Computed values

PBEsol predicts that Fe2CoNi [P4/mmm] has a cell length a of 2.868 Å, a cell parameter along the c axis of 5.348 Å, a mass density of 8.659 g/cm³ and an average distance from each atom to its closest neighbor of 2.427 Å.